formula	space group	system	functional	remark	result
the second intermediate in the aqueous cleavage of the Si-N bond of SiF-NH at a corner of the cage Si4(NH)6, whose other corners bear H (a cluster model of silicon nitride) by HF2⁻	-	3 further explicit waters, etchant at 1 mol/L, associative path; at this point: adduct	ωB97M-V/SMD//B3LYP-D4	-	Si-N WBO (bond to leaving group) 0.40; IAO partial charge of the central Si 1.85 e; q_IAO(leaving N) -0.97 e
IrTaTe4	No. 31	structure optimized with r2SCAN, axes chosen so that c > b > a	DFT (r2SCAN)	without dispersion, so weakly bound layers or chains may lie too far apart; its Fermi surface is small, so slight doping could change this greatly	ballistic conductance per unit area across the (111) plane 0.0587 ×10¹⁵ S/m²
gaseous Zn2(C7H12NS2)4 (C7H12NS2 has SMILES S=C([S-])N1CCCCCC1)	-	from the crystal with space group P21/c, 2 formula units per primitive cell	rev-vdW-DF2	-	dipole moment magnitude 0.00 D; ⟨Zn–S⟩ 2.379 Å
amorphous SiO2 with 4.1 OH per nm²	-	MoCl5 adsorbed on a full inhibitor layer of methanesulfonic acid (bound by MeSO3H + OH* → CH3SO3* + H2O; 3.4 per nm²), 1.45 nm² cell	transition-state theory on HSE06-D3(BJ)//r²SCAN+rVV10	not checked against measurements; one patch of a glass that a learned potential made; the slab has a lower form; with estimated vibrations	k_B T² d ln k_des/dT for molecular desorption at 400 °C 0.75 eV; log10 of the rate coefficient for molecular desorption in s⁻¹ at 250 °C 10.3; log10 of the rate coefficient for molecular desorption in s⁻¹ at 400 °C 12.0; log10 of the rate coefficient for molecular desorption in s⁻¹ at 550 °C 13.0
Ru	No. 194	sheared along [0001] on (10-10), cell otherwise free to relax	DFT (r2SCAN)	this method missed its lab check	ideal shear strength (first maximum of the true stress) 19.1 GPa; ratio of ideal shear strength to shear modulus 0.096
a-Al2O3 (7.2 OH/nm²)	-	reaction O-H* + MoO2Cl2 → O-MoO2Cl* + HCl at a full inhibitor layer of pivalic acid (bound by tBuCOOH + OH* → C5H9O2* + H2O; 3.6 per nm²), less one molecule per cell,, surface cell area 1.11 nm²	ωB97M-V//r²SCAN+rVV10	not checked against measurements; one patch of a glass that a learned potential made; the slab has a lower form	E(separated products) − E(separated reactants) -0.26 eV
the gas-phase dissociation W(OMe)3 → W(OMe)2 + OCH3	-	-	PBE0-D3(BJ)//ωB97X-D3(BJ)	not checked against measurements; a ground state's spin is unsure	bond dissociation energy D_0 3.56 eV
conversion of CH* + O* to OH* + C* on the W(110) slab	-	-	harmonic transition-state theory on optB88-vdW//rev-vdW-DF2	the same calculation in rev-vdW-DF2 missed its lab check on barriers	log10 of the site-normalized forward rate constant in s⁻¹ at unit coverages, 200 °C -10.6; log10 of the site-normalized forward rate constant in s⁻¹ at unit coverages, 300 °C -6.4; log10 of the site-normalized forward rate constant in s⁻¹ at unit coverages, 400 °C -3.5; 300 °C reverse rate constant per site at unit coverages, log10(k/s⁻¹) 6.4
pair of neutral S and Y atoms in vacuum	-	state: lowest found, energy reference: free atoms	scalar-relativistic MP2	not checked against measurements	energy relative to the separated atoms at R = 2 Å -4.385 eV
hydroxylated m-ZrO2(-111) slab carrying 4.5 bridging OH per nm²	-	reaction MoCl5 → MoCl4* + Cl*, surface cell area 1.33 nm²	rev-vdW-DF2//r²SCAN+rVV10	r2SCAN+rVV10 missed its lab check on barriers; an unconfirmed saddle; includes a rearrangement of the surface; other bonds change too; the saddle may be that of another motion	activation barrier from the adsorbed state 0.32 eV
Al(CH3CH(CH2)CH3)2(CH3) adsorbed on Al-terminated Al3Ti(110)	-	-	optB88-vdW//rev-vdW-DF2	the same calculation in rev-vdW-DF2 missed its lab check on binding energies; some starts fell apart, so it may be short-lived	harmonic free energy of adsorption at 10 Pa and 200 °C 0.42 eV; harmonic free energy of adsorption at 10 Pa and 300 °C 0.73 eV; harmonic free energy of adsorption at 10 Pa and 400 °C 1.03 eV
gas-phase reaction ZnH(SH) → ZnH + SH	-	-	ωB97M-V//PBE0-D3(BJ)	not checked against measurements	ΔH_diss(298 K) of the bond 362.8 kJ/mol; Gibbs free energy of reaction at 298 K and 1 bar 324 kJ/mol; Gibbs free energy of reaction at 500 K and 1 bar 297 kJ/mol; Gibbs free energy of reaction at 700 K and 1 bar 271 kJ/mol